{"compound": "PtSnSe", "space_group": "P2_13, #198", "system": "temperature: 300, grain: 20", "method": "PBEsol", "lattice thermal conductivity along the most conductive direction at 300 K from the Boltzmann transport equation with PBEsol [W m-1 K-1]": 12.63, "average lattice thermal conductivity of the isotopically pure crystal at 300 K (BTE, PBEsol) [W m-1 K-1]": 12.89, "four-phonon scattering fraction for heat-carrying phonons at 300 K (BTE, PBEsol) [%]": 3.4, "phonon mean free path at 50% cumulative lattice thermal conductivity at 300 K (BTE, PBEsol) [nm]": 141.2, "lattice thermal conductivity along the a axis at 300 K from the Boltzmann transport equation with the PBEsol functional [W m-1 K-1]": 12.63, "PBEsol phonon thermal conductivity in the b direction at 300 K from Boltzmann transport theory [W m-1 K-1]": 12.63}